Relaxed structures from a DFT study of a Ga vacancy near the interface of pseudomorphic Al0.5Ga0.5N on GaN(0001)

They can include metastable forms and reference structures, such as a clean host or a free molecule. Learned potentials proposed many of the starting structures, and made any amorphous part.

A periodic cell (Al40Ga119N160, charge -1), relaxed in r2SCAN:
319
Lattice="12.7344 0 0 0 11.0283 0 0 0 25.6158" pbc="T T T"
N 0.001 1.838 0.72
N 3.181 1.837 0.674
N 6.369 1.839 0.724
N 9.548 1.837 0.679
N 1.59 4.596 0.675
N 4.778 4.595 0.725
N 7.957 4.592 0.683
N 11.143 4.595 0.725
N 6.365 7.349 0.681
N 12.732 7.349 0.677
N 3.185 7.351 0.722
N 9.552 7.351 0.727
N 1.593 10.11 0.719
N 4.776 10.106 0.672
N 7.96 10.109 0.726
N 11.138 10.106 0.672
Ga 4.768 0.913 1.339
Ga 11.138 0.913 1.339
Ga 3.176 3.672 1.342
Ga 9.547 3.671 1.346
Ga 1.586 6.43 1.345
Ga 7.953 6.428 1.344
Ga 3.19 9.194 1.349
Ga 6.36 9.187 1.343
Ga 12.727 9.187 1.337
Ga 1.597 0.922 1.354
Ga 7.964 0.921 1.356
Ga 0.008 3.678 1.353
Ga 6.37 3.677 1.358
Ga 4.779 6.435 1.357
Ga 11.15 6.435 1.357
Ga 9.557 9.193 1.355
N 1.592 0.918 3.298
N 4.774 0.911 3.283
N 7.959 0.918 3.305
N 11.137 0.911 3.285
N 0.007 3.679 3.295
N 3.178 3.677 3.288
N 6.367 3.673 3.308
N 9.552 3.671 3.302
N 1.59 6.437 3.3
N 4.776 6.432 3.306
N 7.957 6.427 3.3
N 11.146 6.431 3.307
N 3.192 9.191 3.288
N 6.366 9.185 3.297
N 9.55 9.187 3.305
N 12.724 9.189 3.28
Ga 6.357 1.831 3.941
Ga 9.558 1.831 3.945
Ga 1.594 4.595 3.943
Ga 4.767 4.589 3.945
Ga 7.96 4.589 3.943
Ga 11.151 4.588 3.944
Ga 6.366 7.35 3.942
Ga 9.551 7.348 3.939
Ga 0.002 7.362 3.946
Ga 3.182 7.361 3.944
Ga 4.773 10.11 3.939
Ga 7.957 10.107 3.938
Ga 11.145 10.11 3.939
Ga 0.007 1.829 3.96
Ga 3.175 1.831 3.963
Ga 1.59 10.113 3.951
N 3.344 1.923 5.838
N 12.569 1.924 5.84
N 1.589 9.934 5.822
N 6.381 1.832 5.896
N 9.531 1.831 5.899
N 1.595 4.605 5.897
N 4.788 4.612 5.899
N 7.96 4.591 5.899
N 11.139 4.604 5.899
N 3.197 7.347 5.897
N 12.722 7.343 5.899
N 6.373 7.353 5.897
N 9.544 7.351 5.896
N 4.785 10.104 5.894
N 7.957 10.103 5.896
N 11.131 10.104 5.894
Ga 4.754 0.908 6.539
Ga 7.956 0.908 6.537
Ga 11.158 0.91 6.54
Ga 0.019 3.663 6.539
Ga 3.175 3.662 6.535
Ga 6.362 3.668 6.528
Ga 9.558 3.669 6.527
Ga 1.595 6.444 6.526
Ga 4.78 6.436 6.534
Ga 7.958 6.429 6.53
Ga 11.139 6.437 6.535
Ga 0.008 9.216 6.531
Ga 3.174 9.215 6.529
Ga 6.365 9.189 6.531
Ga 9.55 9.188 6.531
N 4.782 0.919 8.493
N 7.956 0.917 8.495
N 11.132 0.919 8.493
N 3.187 3.689 8.49
N 6.367 3.676 8.49
N 9.55 3.676 8.487
N 12.73 3.689 8.495
N 1.591 6.438 8.487
N 4.778 6.437 8.494
N 7.958 6.434 8.489
N 11.137 6.437 8.493
N 3.187 9.19 8.489
N 6.367 9.192 8.49
N 9.547 9.191 8.492
N 12.727 9.19 8.488
N 1.588 0.933 8.679
Ga 0.008 1.837 9.1
Ga 3.171 1.837 9.094
Ga 6.362 1.837 9.121
Ga 9.551 1.838 9.119
Ga 1.593 4.597 9.117
Ga 4.773 4.596 9.119
Ga 7.959 4.595 9.116
Ga 11.141 4.596 9.12
Ga 0.001 7.359 9.114
Ga 3.181 7.359 9.117
Ga 6.367 7.356 9.12
Ga 9.548 7.354 9.122
Ga 1.589 10.132 9.088
Ga 4.77 10.114 9.119
Ga 7.956 10.109 9.123
Ga 11.147 10.114 9.119
N 6.367 1.839 11.084
N 9.547 1.842 11.079
N 3.203 1.853 11.09
N 12.71 1.851 11.097
N 1.593 4.6 11.079
N 4.776 4.6 11.083
N 7.96 4.599 11.076
N 11.134 4.6 11.084
N 3.182 7.351 11.082
N 6.37 7.357 11.079
N 9.545 7.354 11.084
N 12.733 7.353 11.076
N 1.587 10.094 11.089
N 4.777 10.112 11.08
N 7.955 10.11 11.085
N 11.141 10.112 11.08
Ga 1.591 0.924 11.66
Ga 4.772 0.922 11.716
Ga 7.958 0.923 11.706
Ga 11.137 0.923 11.717
Ga 3.183 3.679 11.715
Ga 6.367 3.679 11.704
Ga 9.547 3.677 11.715
Ga 12.732 3.681 11.705
Ga 1.588 6.435 11.713
Ga 4.776 6.437 11.704
Ga 7.955 6.434 11.716
Ga 11.142 6.437 11.704
Ga -0.001 9.191 11.713
Ga 3.18 9.193 11.703
Ga 6.362 9.192 11.716
Ga 9.551 9.194 11.706
N 1.622 0.941 13.646
N 4.746 0.902 13.689
N 7.989 0.939 13.664
N 11.106 0.902 13.69
N 0.029 3.701 13.666
N 3.151 3.665 13.689
N 6.398 3.697 13.663
N 9.518 3.66 13.687
N 1.559 6.419 13.686
N 7.926 6.417 13.687
N 4.806 6.454 13.662
N 11.172 6.454 13.663
N 3.216 9.21 13.664
N 6.336 9.174 13.688
N 9.58 9.21 13.664
N 12.699 9.173 13.688
Ga 0.004 1.839 14.263
Al 3.179 1.839 14.252
Ga 6.367 1.841 14.275
Al 9.55 1.84 14.264
Al 1.591 4.599 14.262
Ga 4.775 4.598 14.274
Al 7.958 4.597 14.263
Ga 11.142 4.598 14.274
Al -0.001 7.356 14.262
Ga 3.183 7.356 14.273
Al 6.366 7.354 14.263
Ga 9.55 7.355 14.274
Ga 1.591 10.118 14.263
Al 4.775 10.111 14.262
Ga 7.959 10.112 14.275
Al 11.141 10.111 14.263
N 3.149 1.821 16.155
N 9.516 1.821 16.162
N 0.029 1.857 16.231
N 6.396 1.858 16.237
N 1.558 4.579 16.161
N 4.805 4.614 16.236
N 7.925 4.578 16.161
N 11.17 4.614 16.236
N 6.333 7.335 16.161
N 12.7 7.334 16.16
N 3.212 7.371 16.236
N 9.579 7.371 16.236
N 1.62 10.129 16.231
N 4.742 10.091 16.161
N 7.987 10.128 16.237
N 11.108 10.091 16.161
Al 1.595 0.923 16.792
Ga 4.765 0.917 16.799
Al 7.962 0.923 16.798
Ga 11.135 0.917 16.799
Al 0.003 3.679 16.794
Ga 3.174 3.672 16.798
Al 6.37 3.68 16.798
Ga 9.542 3.673 16.802
Ga 1.583 6.43 16.801
Al 4.778 6.437 16.797
Ga 7.95 6.43 16.802
Al 11.146 6.437 16.798
Al 3.185 9.195 16.794
Ga 6.358 9.187 16.802
Al 9.554 9.194 16.798
Ga 12.727 9.188 16.799
N 1.626 0.941 18.689
N 7.993 0.94 18.693
N 0.034 3.697 18.69
N 6.401 3.698 18.693
N 4.81 6.455 18.692
N 11.176 6.455 18.692
N 3.217 9.212 18.69
N 9.585 9.211 18.693
N 4.742 0.902 18.761
N 11.109 0.902 18.761
N 3.151 3.658 18.76
N 9.517 3.659 18.763
N 1.559 6.416 18.762
N 7.926 6.415 18.763
N 6.334 9.172 18.763
N 12.701 9.173 18.761
Ga 0.007 1.843 19.329
Al 3.178 1.837 19.329
Ga 6.373 1.843 19.331
Al 9.546 1.836 19.33
Al 1.586 4.593 19.329
Ga 4.782 4.6 19.331
Al 7.954 4.594 19.332
Ga 11.149 4.6 19.331
Ga 3.19 7.358 19.331
Al 6.362 7.35 19.331
Ga 9.557 7.357 19.332
Al 12.729 7.351 19.33
Ga 1.598 10.115 19.329
Al 4.77 10.108 19.329
Ga 7.965 10.115 19.332
Al 11.137 10.108 19.329
N 3.147 1.818 21.22
N 9.514 1.818 21.222
N 1.555 4.575 21.22
N 7.923 4.575 21.223
N 6.331 7.331 21.223
N 12.697 7.332 21.221
N 4.739 10.089 21.221
N 11.106 10.089 21.221
N 0.031 1.857 21.29
N 6.398 1.857 21.292
N 4.806 4.614 21.292
N 11.173 4.614 21.292
N 3.215 7.371 21.291
N 9.581 7.37 21.293
N 1.622 10.128 21.29
N 7.99 10.128 21.292
Al 1.595 0.922 21.862
Ga 4.766 0.914 21.863
Al 7.963 0.922 21.865
Ga 11.133 0.914 21.863
Al 0.004 3.679 21.864
Ga 3.174 3.671 21.863
Al 6.371 3.679 21.865
Ga 9.541 3.671 21.865
Ga 1.582 6.428 21.862
Al 4.779 6.436 21.865
Ga 7.949 6.428 21.866
Al 11.146 6.436 21.865
Al 3.187 9.193 21.863
Ga 6.358 9.185 21.863
Al 9.554 9.193 21.864
Ga 12.725 9.185 21.862
N 1.627 0.94 23.753
N 4.741 0.899 23.818
N 7.994 0.939 23.757
N 11.107 0.899 23.818
N 0.035 3.697 23.755
N 3.149 3.657 23.818
N 6.403 3.697 23.758
N 9.515 3.656 23.821
N 1.557 6.413 23.817
N 7.924 6.412 23.823
N 4.811 6.454 23.757
N 11.178 6.454 23.757
N 3.219 9.211 23.754
N 6.333 9.169 23.819
N 9.585 9.21 23.756
N 12.699 9.17 23.817
Ga 0.005 1.841 24.391
Al 3.18 1.836 24.398
Ga 6.372 1.841 24.393
Al 9.547 1.836 24.401
Al 1.588 4.594 24.399
Ga 4.78 4.598 24.394
Al 7.956 4.592 24.403
Ga 11.147 4.598 24.394
Al 6.364 7.35 24.402
Al 12.731 7.35 24.399
Ga 3.188 7.355 24.392
Ga 9.556 7.355 24.395
Ga 1.597 10.113 24.39
Al 4.772 10.107 24.397
Ga 7.964 10.112 24.394
Al 11.138 10.107 24.397

A periodic cell (Al40Ga119N160, charge -1), relaxed in r2SCAN:
319
Lattice="12.7344 0 0 0 11.0283 0 0 0 25.6158" pbc="T T T"
N 0.038 1.854 0.734
N 3.209 1.856 0.696
N 6.393 1.851 0.744
N 9.585 1.857 0.681
N 1.626 4.611 0.698
N 4.798 4.611 0.743
N 7.992 4.612 0.682
N 11.174 4.616 0.73
N 0.026 7.373 0.684
N 3.211 7.376 0.723
N 6.396 7.369 0.679
N 9.584 7.372 0.731
N 1.62 10.138 0.733
N 4.802 10.136 0.694
N 7.995 10.126 0.726
N 11.171 10.128 0.68
Ga 7.987 6.45 1.345
Ga 6.394 9.209 1.341
Ga 1.631 0.945 1.404
Ga 4.784 0.942 1.387
Ga 8.005 0.939 1.356
Ga 11.176 0.934 1.361
Ga 0.034 3.693 1.371
Ga 3.203 3.677 1.388
Ga 6.407 3.7 1.351
Ga 9.582 3.689 1.354
Ga 1.614 6.455 1.353
Ga 4.805 6.463 1.353
Ga 11.183 6.456 1.369
Ga 0.026 9.213 1.361
Ga 3.21 9.217 1.366
Ga 9.595 9.214 1.365
N 8.022 0.942 3.299
N 11.194 0.939 3.301
N 1.643 0.951 3.342
N 0.041 3.703 3.303
N 6.424 3.708 3.293
N 9.6 3.695 3.308
N 1.627 6.476 3.302
N 4.817 6.473 3.295
N 8.004 6.457 3.298
N 11.189 6.462 3.316
N 0.037 9.225 3.3
N 3.224 9.22 3.298
N 6.419 9.214 3.291
N 9.602 9.218 3.314
N 4.797 0.956 3.354
N 3.22 3.681 3.355
Ga 6.431 1.868 3.91
Ga 1.613 4.636 3.931
Ga 4.83 4.632 3.91
Ga 8.017 4.62 3.94
Ga 3.22 7.394 3.95
Ga 6.415 7.378 3.933
Ga 9.598 7.38 3.945
Ga 4.814 10.117 3.924
Ga 8.01 10.135 3.938
Ga 0.057 1.859 4.029
Ga 9.623 1.856 3.963
Ga 11.197 4.619 3.959
Ga 0.04 7.405 3.965
Ga 11.199 10.145 3.966
Ga 1.63 10.15 4.025
Ga 3.18 1.84 4.112
N 6.516 1.881 5.853
N 9.627 1.857 5.918
N 12.732 1.93 5.898
N 8.029 4.625 5.894
N 1.613 4.676 5.875
N 4.896 4.689 5.851
N 11.186 4.654 5.913
N 0.02 7.403 5.92
N 3.252 7.375 5.904
N 6.441 7.386 5.887
N 9.594 7.393 5.902
N 1.654 10.056 5.893
N 4.849 10.096 5.87
N 8.021 10.136 5.897
N 11.198 10.149 5.924
N 3.395 1.963 6.084
Ga 4.971 0.901 6.406
Ga 3.26 3.862 6.406
Ga 8.062 0.943 6.523
Ga 11.287 0.973 6.544
Ga 0.054 3.668 6.518
Ga 6.433 3.706 6.495
Ga 9.623 3.695 6.52
Ga 1.623 6.506 6.513
Ga 4.843 6.496 6.517
Ga 8.018 6.458 6.521
Ga 11.187 6.474 6.531
Ga 6.436 9.209 6.517
Ga 9.621 9.229 6.531
Ga 0.103 9.284 6.543
Ga 3.193 9.254 6.514
Ga 3.237 1.872 8.133
N 4.896 0.9 8.379
N 3.219 3.791 8.379
N 8.03 0.938 8.491
N 11.274 0.959 8.541
N 0.041 3.693 8.508
N 6.404 3.694 8.46
N 9.594 3.696 8.491
N 7.997 6.449 8.486
N 1.615 6.481 8.483
N 4.813 6.465 8.484
N 11.183 6.474 8.503
N 3.214 9.231 8.502
N 6.417 9.199 8.48
N 9.606 9.22 8.503
N 0.092 9.291 8.54
Ga 6.404 1.853 9.07
Ga 9.622 1.857 9.116
Ga 1.622 4.631 9.069
Ga 4.802 4.607 9.069
Ga 7.992 4.606 9.1
Ga 11.178 4.624 9.114
Ga 0.04 7.412 9.117
Ga 3.211 7.378 9.101
Ga 6.402 7.366 9.11
Ga 9.58 7.375 9.119
Ga 4.816 10.128 9.069
Ga 7.998 10.126 9.11
Ga 11.198 10.147 9.14
Ga 0.089 1.916 9.261
Ga 1.696 10.155 9.258
N 2.041 1.183 9.416
N 2.857 1.652 10.83
N 6.281 1.815 11.037
N 4.717 4.537 11.037
N 1.536 4.59 11.041
N 4.745 10.063 11.038
N 9.491 1.831 11.08
N 7.925 4.581 11.065
N 11.103 4.589 11.084
N 3.164 7.323 11.072
N 6.345 7.327 11.072
N 9.524 7.344 11.085
N 12.709 7.328 11.082
N 7.928 10.096 11.076
N 11.116 10.1 11.107
N 12.625 1.836 11.196
N 1.539 10.024 11.194
Ga 4.66 0.87 11.564
Ga 3.085 3.606 11.565
Ga 7.894 0.908 11.685
Ga 6.325 3.652 11.671
Ga 9.513 3.666 11.711
Ga 12.685 3.685 11.733
Ga 1.569 6.416 11.704
Ga 4.746 6.391 11.68
Ga 7.935 6.416 11.707
Ga 11.114 6.421 11.704
Ga 3.168 9.145 11.727
Ga 6.34 9.169 11.698
Ga 9.52 9.181 11.709
Ga 1.422 0.825 11.807
Ga 11.05 0.902 11.754
Ga 12.674 9.136 11.755
N 4.664 0.889 13.582
N 7.938 0.924 13.645
N 3.104 3.598 13.583
N 6.363 3.675 13.63
N 4.776 6.419 13.64
N 1.561 0.905 13.72
N 11.054 0.88 13.719
N 9.483 3.644 13.684
N 12.725 3.687 13.682
N 1.534 6.392 13.678
N 7.898 6.399 13.679
N 11.141 6.437 13.665
N 12.658 9.143 13.721
N 3.188 9.178 13.676
N 6.299 9.157 13.67
N 9.545 9.194 13.668
Al 3.136 1.813 14.246
Ga 6.305 1.818 14.228
Al 1.567 4.568 14.239
Ga 4.729 4.557 14.226
Al 6.334 7.333 14.248
Al 4.739 10.101 14.235
Al 9.497 1.826 14.268
Ga 12.674 1.831 14.298
Al 7.921 4.579 14.251
Ga 11.102 4.587 14.284
Ga 3.162 7.322 14.273
Ga 9.52 7.338 14.276
Al 12.705 7.323 14.275
Ga 1.557 10.066 14.297
Ga 7.922 10.097 14.268
Al 11.102 10.089 14.285
N 3.126 1.807 16.143
N 1.545 4.557 16.141
N 7.896 4.564 16.149
N 6.307 7.322 16.147
N 4.719 10.089 16.137
N 6.359 1.84 16.2
N 9.482 1.81 16.163
N 12.732 1.846 16.25
N 4.772 4.593 16.199
N 11.144 4.601 16.242
N 12.681 7.312 16.169
N 3.194 7.354 16.231
N 9.556 7.358 16.238
N 1.598 10.107 16.249
N 7.961 10.116 16.229
N 11.083 10.077 16.177
Al 1.571 0.91 16.796
Ga 4.741 0.905 16.799
Al 7.928 0.912 16.791
Ga 11.101 0.905 16.811
Ga 3.155 3.657 16.799
Al 6.341 3.664 16.779
Ga 9.513 3.663 16.805
Al 12.718 3.671 16.799
Ga 1.568 6.41 16.802
Al 4.758 6.417 16.787
Ga 7.925 6.417 16.798
Al 11.123 6.424 16.806
Al 3.172 9.18 16.795
Ga 6.332 9.176 16.793
Al 9.527 9.182 16.804
Ga 12.702 9.168 16.813
N 1.616 0.935 18.689
N 7.975 0.936 18.686
N 0.026 3.696 18.692
N 6.387 3.689 18.677
N 4.8 6.443 18.682
N 11.165 6.45 18.697
N 3.212 9.204 18.688
N 9.57 9.206 18.696
N 4.729 0.896 18.756
N 11.095 0.897 18.767
N 3.14 3.651 18.757
N 9.504 3.654 18.763
N 1.551 6.407 18.761
N 7.912 6.409 18.758
N 6.32 9.166 18.754
N 12.691 9.165 18.768
Al 3.168 1.831 19.334
Ga 6.36 1.84 19.335
Al 9.531 1.832 19.334
Ga 12.731 1.84 19.335
Al 1.579 4.588 19.337
Ga 4.773 4.593 19.335
Al 7.939 4.587 19.33
Ga 11.139 4.595 19.338
Al 6.35 7.345 19.33
Al 12.721 7.344 19.337
Ga 3.184 7.35 19.334
Ga 9.545 7.352 19.337
Ga 1.592 10.109 19.335
Al 4.761 10.103 19.333
Ga 7.951 10.111 19.335
Al 11.126 10.102 19.337
N 3.15 1.821 21.223
N 9.514 1.82 21.224
N 1.559 4.576 21.225
N 7.921 4.576 21.222
N 6.331 7.335 21.221
N 12.702 7.333 21.225
N 4.741 10.093 21.222
N 11.108 10.091 21.225
N 0.034 1.86 21.293
N 6.398 1.86 21.294
N 4.808 4.615 21.293
N 11.176 4.615 21.295
N 3.217 7.373 21.293
N 9.582 7.372 21.294
N 1.626 10.131 21.293
N 7.989 10.131 21.294
Al 1.6 0.926 21.872
Ga 4.767 0.918 21.874
Al 7.964 0.927 21.873
Ga 11.137 0.918 21.87
Al 0.009 3.682 21.875
Ga 3.177 3.673 21.875
Al 6.373 3.682 21.876
Ga 9.543 3.674 21.869
Ga 1.586 6.43 21.873
Al 4.783 6.438 21.872
Ga 7.951 6.431 21.868
Al 11.151 6.439 21.871
Al 3.192 9.198 21.872
Ga 6.359 9.189 21.871
Al 9.558 9.197 21.87
Ga 12.729 9.189 21.871
N 4.753 0.911 23.827
N 11.125 0.911 23.822
N 1.645 0.953 23.761
N 8.008 0.952 23.764
N 0.054 3.708 23.765
N 3.163 3.665 23.828
N 6.416 3.706 23.768
N 9.532 3.667 23.821
N 1.572 6.422 23.826
N 7.94 6.424 23.822
N 4.826 6.462 23.762
N 11.194 6.465 23.76
N 3.235 9.225 23.762
N 6.345 9.182 23.825
N 9.603 9.222 23.759
N 12.717 9.182 23.823
Al 3.195 1.847 24.42
Ga 6.385 1.848 24.411
Al 9.568 1.848 24.407
Ga 0.025 1.851 24.41
Al 1.607 4.603 24.42
Ga 4.791 4.607 24.411
Al 7.975 4.604 24.406
Ga 11.166 4.61 24.403
Al 0.014 7.364 24.41
Ga 3.203 7.369 24.399
Al 6.381 7.361 24.404
Ga 9.575 7.367 24.401
Ga 1.612 10.129 24.409
Al 4.787 10.123 24.416
Ga 7.983 10.123 24.399
Al 11.158 10.12 24.408

A periodic cell (Al40Ga119N160, charge +1), relaxed in r2SCAN:
319
Lattice="12.7344 0 0 0 11.0283 0 0 0 25.6158" pbc="T T T"
N 0.009 1.823 0.743
N 3.172 1.821 0.697
N 6.365 1.829 0.735
N 9.551 1.827 0.689
N 1.589 4.58 0.688
N 4.773 4.582 0.734
N 7.956 4.584 0.686
N 11.147 4.582 0.734
N 3.184 7.343 0.733
N 6.364 7.343 0.685
N 9.552 7.345 0.731
N 12.732 7.341 0.686
N 1.593 10.099 0.737
N 4.77 10.1 0.692
N 7.96 10.102 0.732
N 11.143 10.1 0.691
Ga 4.764 0.91 1.349
Ga 11.141 0.91 1.349
Ga 3.175 3.656 1.349
Ga 9.545 3.663 1.34
Ga 1.586 6.415 1.333
Ga 4.781 6.423 1.347
Ga 7.953 6.421 1.335
Ga 11.146 6.423 1.347
Ga 3.185 9.182 1.346
Ga 6.36 9.179 1.337
Ga 9.556 9.185 1.349
Ga 12.73 9.176 1.333
Ga 1.596 0.902 1.377
Ga 7.963 0.914 1.352
Ga 0.006 3.662 1.361
Ga 6.371 3.669 1.352
N 4.762 0.911 3.309
N 7.96 0.913 3.308
N 11.15 0.911 3.309
N 0.006 3.652 3.317
N 3.175 3.65 3.309
N 6.367 3.667 3.309
N 9.548 3.665 3.301
N 1.589 6.415 3.293
N 4.778 6.419 3.303
N 7.956 6.424 3.297
N 11.141 6.418 3.303
N 3.183 9.171 3.316
N 6.361 9.182 3.301
N 9.554 9.184 3.309
N 12.731 9.169 3.307
N 1.592 0.87 3.358
Ga 6.361 1.828 3.931
Ga 9.555 1.829 3.935
Ga 1.592 4.578 3.932
Ga 4.769 4.577 3.931
Ga 7.959 4.587 3.932
Ga 11.145 4.577 3.931
Ga 3.183 7.324 3.92
Ga 6.367 7.344 3.926
Ga 9.549 7.343 3.923
Ga 12.732 7.325 3.924
Ga 4.774 10.106 3.929
Ga 7.957 10.102 3.927
Ga 11.143 10.106 3.929
Ga 0.018 1.813 3.993
Ga 3.163 1.814 3.996
Ga 1.588 10.062 3.957
N 6.368 1.83 5.894
N 9.547 1.831 5.896
N 3.234 1.88 5.918
N 12.683 1.878 5.917
N 1.591 4.601 5.894
N 4.777 4.61 5.893
N 7.958 4.595 5.893
N 11.139 4.609 5.893
N 0.004 7.347 5.883
N 3.177 7.347 5.882
N 6.367 7.359 5.886
N 9.549 7.358 5.885
N 4.721 10.103 5.893
N 7.958 10.104 5.892
N 11.195 10.104 5.892
Ga 0.118 9.213 6.432
Ga 3.067 9.21 6.435
Ga 4.755 0.921 6.506
Ga 7.957 0.916 6.51
Ga 11.161 0.921 6.506
Ga 0.005 3.677 6.506
Ga 3.177 3.678 6.507
Ga 6.362 3.674 6.51
Ga 9.554 3.675 6.51
Ga 1.591 6.426 6.505
Ga 4.778 6.445 6.507
Ga 7.958 6.436 6.512
Ga 11.137 6.444 6.507
Ga 6.347 9.192 6.51
Ga 9.57 9.191 6.51
N 1.592 0.87 7.027
N 1.59 1.05 8.222
N 0.012 9.216 8.426
N 3.17 9.216 8.43
N 4.782 0.923 8.477
N 7.958 0.921 8.477
N 11.134 0.923 8.477
N 3.183 3.715 8.48
N 6.364 3.684 8.479
N 9.551 3.684 8.476
N 12.733 3.714 8.482
N 1.591 6.449 8.47
N 7.958 6.444 8.474
N 4.779 6.455 8.472
N 11.136 6.455 8.472
N 6.361 9.203 8.471
N 9.555 9.202 8.473
Ga 6.388 1.85 9.112
Ga 3.337 1.95 9.14
Ga 9.528 1.851 9.11
Ga 12.579 1.948 9.143
Ga 1.592 4.623 9.121
Ga 4.795 4.63 9.112
Ga 7.959 4.608 9.107
Ga 11.119 4.629 9.112
Ga 3.189 7.349 9.094
Ga 6.374 7.368 9.108
Ga 9.541 7.366 9.111
Ga 12.726 7.35 9.091
Ga 4.778 10.116 9.099
Ga 7.957 10.114 9.108
Ga 11.14 10.115 9.098
Ga 1.589 9.924 9.173
N 3.178 1.849 11.045
N 0.002 7.373 11.049
N 0.003 1.847 11.051
N 6.362 1.846 11.069
N 9.553 1.849 11.063
N 1.593 4.613 11.069
N 4.771 4.606 11.068
N 7.96 4.605 11.063
N 11.139 4.606 11.068
N 3.179 7.37 11.055
N 6.369 7.363 11.062
N 9.546 7.36 11.068
N 1.588 10.128 11.062
N 4.773 10.118 11.054
N 7.955 10.117 11.066
N 11.147 10.117 11.053
Ga 1.592 0.939 11.703
Ga 4.782 0.918 11.715
Ga 7.959 0.926 11.704
Ga 11.129 0.918 11.715
Ga 0 3.704 11.709
Ga 3.18 3.701 11.72
Ga 6.37 3.688 11.704
Ga 9.545 3.686 11.715
Ga 4.778 6.448 11.701
Ga 7.956 6.44 11.713
Ga 11.14 6.448 11.701
Ga 1.588 6.452 11.711
Ga 3.202 9.196 11.714
Ga 6.368 9.196 11.711
Ga 9.547 9.198 11.7
Ga 12.713 9.194 11.725
N 1.622 0.946 13.639
N 0.031 3.7 13.65
N 4.803 6.46 13.649
N 11.176 6.46 13.649
N 9.583 9.217 13.649
N 4.74 0.908 13.67
N 7.989 0.944 13.651
N 11.113 0.908 13.67
N 3.151 3.663 13.673
N 6.397 3.702 13.652
N 9.519 3.665 13.675
N 1.56 6.425 13.671
N 7.927 6.423 13.675
N 3.212 9.218 13.651
N 6.333 9.181 13.673
N 12.704 9.181 13.674
Ga -0.001 1.847 14.28
Al 3.184 1.845 14.266
Ga 6.369 1.847 14.277
Al 9.549 1.846 14.264
Al 1.591 4.603 14.264
Ga 4.778 4.604 14.278
Al 7.958 4.603 14.265
Ga 11.14 4.604 14.278
Al -0.001 7.357 14.267
Ga 3.184 7.358 14.28
Al 6.366 7.359 14.263
Ga 9.551 7.36 14.276
Ga 1.592 10.118 14.281
Al 4.777 10.116 14.267
Ga 7.959 10.116 14.277
Al 11.139 10.116 14.267
N 3.148 1.822 16.154
N 9.518 1.822 16.154
N 0.03 1.858 16.229
N 6.395 1.858 16.23
N 1.558 4.58 16.153
N 4.803 4.616 16.23
N 7.925 4.579 16.156
N 11.172 4.616 16.23
N 6.332 7.337 16.155
N 12.701 7.338 16.156
N 3.212 7.374 16.231
N 9.58 7.373 16.23
N 1.62 10.132 16.229
N 4.74 10.094 16.155
N 7.988 10.13 16.23
N 11.109 10.094 16.155
Al 1.596 0.926 16.806
Ga 4.766 0.918 16.809
Al 7.963 0.924 16.802
Ga 11.133 0.918 16.81
Al 0.004 3.683 16.803
Ga 3.174 3.675 16.809
Al 6.371 3.682 16.803
Ga 9.541 3.675 16.808
Ga 1.582 6.432 16.81
Al 4.779 6.439 16.804
Ga 7.95 6.432 16.808
Al 11.146 6.439 16.803
Al 3.188 9.197 16.805
Ga 6.358 9.188 16.809
Al 9.554 9.196 16.803
Ga 12.725 9.189 16.81
N 1.626 0.939 18.695
N 7.993 0.94 18.693
N 0.034 3.696 18.693
N 6.401 3.696 18.693
N 4.809 6.454 18.694
N 11.177 6.454 18.694
N 3.217 9.211 18.694
N 9.585 9.211 18.694
N 4.742 0.901 18.764
N 11.11 0.901 18.764
N 3.15 3.657 18.763
N 9.518 3.657 18.763
N 1.559 6.414 18.764
N 7.926 6.415 18.763
N 6.334 9.172 18.764
N 12.702 9.172 18.764
Ga 0.006 1.843 19.341
Al 3.178 1.835 19.339
Ga 6.374 1.842 19.34
Al 9.545 1.835 19.338
Al 1.586 4.591 19.339
Ga 4.782 4.599 19.34
Al 7.953 4.592 19.337
Ga 11.149 4.599 19.34
Al 6.362 7.349 19.338
Al 12.729 7.349 19.339
Ga 3.19 7.356 19.34
Ga 9.557 7.357 19.339
Ga 1.599 10.114 19.341
Al 4.77 10.107 19.339
Ga 7.966 10.114 19.34
Al 11.137 10.106 19.339
N 3.147 1.814 21.229
N 9.515 1.814 21.229
N 1.555 4.57 21.229
N 7.922 4.571 21.228
N 6.33 7.329 21.228
N 12.698 7.328 21.229
N 4.738 10.086 21.229
N 11.107 10.086 21.229
N 0.031 1.852 21.299
N 6.397 1.852 21.299
N 4.805 4.609 21.299
N 11.174 4.609 21.299
N 3.214 7.367 21.299
N 9.581 7.367 21.299
N 1.622 10.124 21.3
N 7.989 10.124 21.299
Al 1.595 0.918 21.872
Ga 4.765 0.911 21.872
Al 7.963 0.918 21.872
Ga 11.133 0.911 21.872
Al 0.004 3.674 21.872
Ga 3.174 3.666 21.872
Al 6.371 3.675 21.871
Ga 9.541 3.667 21.87
Ga 1.582 6.423 21.87
Al 4.779 6.431 21.871
Ga 7.949 6.424 21.869
Al 11.146 6.431 21.871
Al 3.187 9.189 21.872
Ga 6.357 9.182 21.87
Al 9.555 9.19 21.871
Ga 12.724 9.181 21.871
N 1.627 0.932 23.767
N 4.739 0.893 23.831
N 7.994 0.934 23.767
N 11.11 0.893 23.831
N 3.148 3.646 23.83
N 9.516 3.649 23.828
N 0.036 3.687 23.767
N 6.402 3.69 23.765
N 1.557 6.405 23.829
N 4.81 6.446 23.766
N 7.924 6.407 23.827
N 11.178 6.446 23.765
N 3.218 9.205 23.767
N 6.331 9.165 23.829
N 9.587 9.206 23.766
N 12.7 9.164 23.83
Ga 0.007 1.832 24.402
Al 3.177 1.827 24.41
Ga 6.37 1.834 24.397
Al 9.548 1.829 24.405
Al 1.588 4.583 24.405
Ga 4.778 4.589 24.396
Al 7.955 4.586 24.402
Ga 11.148 4.589 24.396
Ga 3.188 7.347 24.393
Al 6.363 7.344 24.401
Ga 9.555 7.348 24.393
Al 12.731 7.342 24.401
Ga 1.596 10.107 24.395
Al 4.771 10.102 24.405
Ga 7.963 10.106 24.394
Al 11.139 10.102 24.405
